Simulation summary

When the complex formed by zinc on the aluminum site and magnesium on the aluminum site (Zn_Al–Mg_Al) in alpha-alumina (charge +1, spin 3/2, about C1 symmetry, nucleus: O with 3 Al at 1.88 to 2.05 Å, 6.18 Å from the atom with the most spin) is calculated with DFT-HSE06, the isotropic part of the ¹⁷O hyperfine tensor is -13.7 MHz, the axial component of the ¹⁷O hyperfine tensor, (A∥ − A_iso)/2 is -35.4 MHz, the oxygen-17 quadrupole coupling constant (QCC) is -11.5 MHz, the EFG asymmetry (Vxx − Vyy)/Vzz is 0.24, the Voronoi spin population of the atom is 0.659 electrons and the Ns↑ − Ns↓ in the atom's PAW sphere is 0.010 electrons.
When Ni_5/β-Si3N4(10-10), NH2 density 4.5 nm⁻², NH density 4.5 nm⁻² (lowest-energy 3D or upright configuration) is calculated with r²SCAN+rVV10 (remark: an atom lies within the surface), the closest Ni···Ni contact within the cluster is 2.26 angstrom, the nearest-neighbour distance to surface N is 1.94 angstrom, the cluster charge by Bader (QTAIM) partitioning is -0.10 e, the net spin magnetization of the cluster by Hirshfeld partitioning is 3.8 μB and the adhesion energy relative to the free cluster frozen in its supported geometry (positive = bound) is 4.34 eV.
We ran r²SCAN+rVV10 on the reaction O-H* + SiH(NMe2)3 → O-SiH(NMe2)2* + HNMe2 (first ligand exchange) on hydroxylated anatase TiO2(001) with 4.7 terminal OH/nm² (A = 1.28 nm² per surface cell) and found that its change in zero-point energy from the separated reactants to the separated products is 0.01 eV.
When Co (P63/mmc) (in shear on (11-22) along [11-2-3], other stresses relaxed) is calculated with DFT-PBEsol, the relative change in shear-plane spacing at 12.2% shear strain is 3.2 % and the relative change in shear-plane spacing at 14% shear strain is 4.3 %.
When an O atom (bonded to 1 In and 3 Zn at 1.95 to 2.12 Å) in InGaZnO4 quenched into the amorphous state at 3 K ps⁻¹ (quenched, defect-free, sample ID 6) is calculated with LAK on r²SCAN geometries (remark: such values missed their lab check; a learned potential made the glass), the NQCC C_Q for ¹⁷O is 1.71 MHz.
We ran PBE0-D3(BJ)//ωB97X-D3(BJ) on the gas-phase protolysis MoHCp(CO)3 + CH3OH → MoH(CH3O)(CO)3 + CpH (remark: the same calculation in ωB97M-V missed its lab check on transition metals' reaction enthalpies) and found that its ΔHr(T = 298 K) is 161.3 kJ mol⁻¹.
When an O atom (bonded to 2 Ga and 1 Zn; 3.11 Å from the defect) at an O vacancy holding two H (charge +2; as one H on metal and a hydroxyl; the missing O was bonded to 2 In and 2 Zn; nearest metals In at 2.1 Å, In at 2.2 Å, Zn at 2.6 Å, Zn at 3.1 Å and Zn at 3.2 Å) in non-crystalline In–Ga–Zn oxide with [In]:[Ga]:[Zn] = 2:1:3 is calculated with HSE06 on r²SCAN geometries (remark: such values missed their lab check; a learned potential made the glass), the NQCC C_Q for ¹⁷O is 5.31 MHz.
We ran RPBE on rescaled r²SCAN geometries on a free-standing 3 nm thick (010) film of NiSi (Pnma) (18 atomic layers, with 3.5 H atoms/nm² adsorbed in an ordered layer on the top face, 300 K, current along [100]) (remark: not checked against measurements) and found that its width-normalised ballistic conductance for a chemical potential shift of -0.2 eV is 18.0 G₀/nm, its width-normalised ballistic conductance for a chemical potential shift of -0.1 eV is 18.3 G₀/nm, its width-normalised ballistic conductance for a chemical potential shift of +0.1 eV is 20.7 G₀/nm and its width-normalised ballistic conductance for a chemical potential shift of +0.2 eV is 21.9 G₀/nm.
We ran transition-state theory on RPBE with r²SCAN+rVV10's prefactor on Ti/Au(111) (single adatom) (remark: the same calculation in r2SCAN+rVV10 missed its lab check on barriers; the adatom is metastable, as it's lower once it enters or rearranges the surface; the prefactor is assumed, and may be tenfold off) and found that its kex per path, adatom ↔ surface atom (T = 25 °C) is 3e+10 s⁻¹ and its kex per path, adatom ↔ surface atom (T = 100 °C) is 7.5e+10 s⁻¹.
We ran r²SCAN molecular dynamics on one impact of a neutral 15 eV Ar atom on Si(100)-2×1 fully covered by H-Si-Si-H dimers (θi = 0°, b = 1.92 Å from Si at −1.2 Å and 0.14 Å from Si at −2.5 Å relative to the top, T_slab = 0 K, at max force on the projectile) (remark: one trajectory, not a mean) and found that its force acting on the projectile is 11.4 eV/Å, its projectile–nearest Si distance is 1.85 angstrom, its projectile position along the inward surface normal, with the highest host atom as zero is 0.81 angstrom and its kinetic energy of the projectile is 3.31 eV.
When an added Ir atom in a-TiSi2O6 (total cell charge 0, mean over cells of the lowest-energy site) is calculated with DFT-r2SCAN (remark: this method missed its lab check; a learned potential made the glass), the distance from Ir to its nearest neighbor is 1.89 angstrom.
When an oxygen divacancy (V_O–V_O) in monoclinic hafnium oxide (first O site 4-coordinate by Hf, mean 2.20 Å, second O site 3-coordinate by Hf, mean 2.08 Å, spin-only moments 1 μB (charge +1) and 0 μB (charge 0)) is calculated with HISS (remark: such values missed their lab check), the vertical emission energy for radiative electron capture at charge state +1 is 0.97 eV and the vertical electron photoionization energy of the defect in charge state 0 is 2.61 eV.
When layered hexagonal (held flat) AlN with Sr on 4.17% of the cation sites and Ge on 4.17% of the cation sites (stress-free, one quasi-random Al44Sr2Ge2N48 cell) is calculated with HSE06 on r²SCAN+rVV10 geometries (remark: not checked against measurements), the highest occupied level relative to that of the wurtzite phase, aligned at the anions is 0.60 eV and the ΔEc relative to wurtzite (anion-aligned) is -0.18 eV.
When the etch step *TaOF + *F → TaOF2(g) (the Ta is an adatom, and takes F from the terrace) on Ta(110) with its terrace covered by 0.8 F per nm² (surface area of 1.23 nm² per cell) is calculated with r²SCAN+rVV10 (remark: not checked against measurements; a higher saddle may lie on the way; the open-shell product is less sure), the overall energy barrier, desorption included (largest energy rise from any state to any later state) is 5.18 eV.
We ran HSE06 on r²SCAN geometries on an In atom (bonded to 6 O; 3.17 Å from the defect) at interstitial H (charge -1; as H on metal; nearest metals In at 1.8 Å, Ga at 2.5 Å, Ga at 2.8 Å, Ga at 2.9 Å and Ga at 3.0 Å) in amorphous indium gallium oxide with an atomic In:Ga ratio of 2:1 (remark: such values missed their lab check, which had only other elements; a learned potential made the glass; usually not the lowest form at this charge; includes a lasting rearrangement of the glass) and found that its C_Q(¹¹⁵In) is 165 MHz.
We ran HISS on a silicon vacancy (V_Si) in the vicinity of the Si(001)-HfO2 interface (3.0 Å into the Si from interface 2, the lower (001) face of Si against HfO2, at a site bonded to 4 Si) (remark: one site in one model; a broken-symmetry spin state; the same calculation in HSE06 missed its lab check) and found that its effective correlation energy U_eff at charge state -1 is 0.58 eV.